Computed values

Within r2SCAN, K$_{2}$CuSb (Cmcm) (-1% equibiaxial strain in (001)) is found to have a distance from Sb to its farthest first-shell neighbor of 2.497 Å and a perpendicular strain ε$_{⊥}$ along the (001) normal of 0.940 %.